Calculated properties

crystal, symmetry, case, theory, result
chalcopyrite zinc silicon nitride, -, temperature: 300, r²SCAN, "r2SCAN Boltzmann-transport lattice thermal conductivity κ_l along the best-conducting direction at room temperature 57.77 W/(m K); lattice contribution to the thermal conductivity at room temperature (directional average, single isotope per element, r2SCAN + BTE) 56.50 W/(m K); 4-phonon to total scattering rate ratio for heat-carrying modes (phonon BTE, r2SCAN, 300 K) 3.9 %; phonon mean free path at 50% cumulative lattice thermal conductivity at room temperature (BTE, r2SCAN) 631.7 nm; phononic thermal conductivity κ_ph parallel to the crystallographic a axis at room temperature from the BTE at the r2SCAN level 52.08 W/(m K); BTE-calculated b-direction phonon thermal conductivity κ_ph at room temperature in r2SCAN 52.08 W/(m K)"
As₂SSc₃, Immm, -, GGA-PBEsol, shear modulus G 65 GPa; modulus of elasticity 159 GPa